| formula | space group | case | method | volume [Å^3/atom] |
|---|---|---|---|---|
| Nb2I6Cl | #2 | - | r2SCAN+D4 | 34 |
| MgSnO3 | R3c | - | vdW-DF-cx | 11 |
| CaMgTe2 | #113 | - | r²SCAN | 32 |
| SnMoO4 | #13 | spin polarisation off | r²SCAN | 16 |